* Na2LaBiTeS3 (No. 6): HSE06 calculated band gap 2.46 eV
* CsRbAsBr5 (No. 44): r2SCAN+D3(BJ) mean electronic relative permittivity 3.328, long-wavelength refractive index (mean over directions) 1.824